At the transition-state theory on r²SCAN+rVV10 level, Cu/Cu(111), single adatom at an A-type step with alternating Cu and Mg edge atoms (remark: this method missed its lab check on barriers; the adatom is metastable, as it's lower once it enters or rearranges the surface; the added element's arrangement is assumed; only a scale, as the barrier is under 3 kT) shows a rate per path of hopping on the terrace (25 °C) of 1.1e+11 s⁻¹, a rate per path of hopping on the terrace (100 °C) of 2e+11 s⁻¹, a rate per path of hopping on the terrace (250 °C) of 3.8e+11 s⁻¹ and a rate per path of hopping on the terrace (400 °C) of 5.5e+11 s⁻¹. According to transition-state theory on RPBE with PBEsol's prefactor, a single Ir adatom at an A step (with a square microfacet) of Rh(111) (remark: the same calculation in r2SCAN+rVV10 missed its lab check on barriers; the adatom is metastable, as it's lower once it enters or rearranges the surface) has a rate per path of hopping on the terrace (25 °C) of 2.4e+08 s⁻¹, a rate per path of hopping on the terrace (100 °C) of 1.5e+09 s⁻¹, a rate per path of hopping on the terrace (250 °C) of 1.2e+10 s⁻¹ and a rate per path of hopping on the terrace (400 °C) of 4e+10 s⁻¹.